Formula	Symmetry	System	Theory	Lowest optical phonon at the zone centre (negative if imaginary) [cm⁻¹]
NbRh	P4/mmm	+1.6% biaxial strain in the (100) plane, other dimensions held	HSE	144.5
orthorhombic Sc$_{2}$Ni$_{2}$Si	Immm, orthorhombic	-0.75% biaxial strain in the (001) plane	GGA-PBEsol	162.4
CaHfSb2	R3m	on the lattice of CaTiSb2	HSE	116.6
cubic YZrCu$_{2}$	Fm$\bar{3}$m, cubic	-	rev-vdW-DF2	92.85